DFT results

At the HSE06 (partly with r²SCAN force constants) + T-matrix and Boltzmann transport level, a Pt atom occupying a Zn lattice site in B4 ZnO (neutral charge state, 2 unpaired e⁻, Pt relaxed off the lattice site, 1e20 cm⁻³) (remark: the same calculation in r2SCAN missed its lab check; leaves out scattering by the defect's spin or reorientation) shows an average mass-only phonon-defect scattering rate at 1.5 THz of 7.8 ns⁻¹, an average mass-only phonon-defect scattering rate at 2 THz of 65 ns⁻¹, an average mass-only phonon-defect scattering rate at 3 THz of 34 ns⁻¹ and an average mass-only phonon-defect scattering rate at 4 THz of 29 ns⁻¹.

According to r²SCAN + T-matrix and Boltzmann transport, a Mo atom occupying an Al lattice site in AlSb (space group F-43m, no. 216) (defect charge +1, spin moment 2 μB, concentration 1·10²⁰ cm⁻³, neglecting scattering by free electrons and holes) (remark: this method missed its lab check on dopants that give free carriers; leaves out scattering by the defect's spin or reorientation) has an average mass-only phonon-defect scattering rate at 0.5 THz of 0.023 ns⁻¹, an average mass-only phonon-defect scattering rate at 1 THz of 0.58 ns⁻¹, an average mass-only phonon-defect scattering rate at 1.5 THz of 11 ns⁻¹, an average mass-only phonon-defect scattering rate at 2 THz of 24 ns⁻¹ and an average mass-only phonon-defect scattering rate at 3 THz of 12 ns⁻¹.

According to PBEsol (partly with r²SCAN force constants) + T-matrix and Boltzmann transport, a Co atom occupying an Al lattice site in wurtzite AlN (space group P6_3mc, no. 186) (defect charge +1, spin moment 5 μB, concentration 1·10²⁰ cm⁻³, neglecting scattering by free electrons and holes) (remark: the same calculation in r2SCAN missed its lab check on dopants that give free carriers; leaves out scattering by the defect's spin or reorientation) has an average mass-only phonon-defect scattering rate at 2 THz of 0.21 ns⁻¹, an average mass-only phonon-defect scattering rate at 3 THz of 1.3 ns⁻¹, an average mass-only phonon-defect scattering rate at 4 THz of 6.1 ns⁻¹, an average mass-only phonon-defect scattering rate at 6 THz of 88 ns⁻¹, an average mass-only phonon-defect scattering rate at 8 THz of 50 ns⁻¹ and an average mass-only phonon-defect scattering rate at 12 THz of 40 ns⁻¹.

According to HSE06 (partly with r²SCAN force constants) + T-matrix and Boltzmann transport, Au on C's site in 3C-SiC (space group F-43m) (charge +1, no free-carrier scattering, 1e20 defects/cm³) (remark: the same calculation in r2SCAN missed its lab check on dopants that give free carriers; rough, as its electronic state depends on the k-points; the force constants are rough) has an average mass-only phonon-defect scattering rate at 2 THz of 4.8 ns⁻¹, an average mass-only phonon-defect scattering rate at 3 THz of 68 ns⁻¹, an average mass-only phonon-defect scattering rate at 4 THz of 860 ns⁻¹, an average mass-only phonon-defect scattering rate at 6 THz of 130 ns⁻¹, an average mass-only phonon-defect scattering rate at 8 THz of 66 ns⁻¹ and an average mass-only phonon-defect scattering rate at 12 THz of 78 ns⁻¹.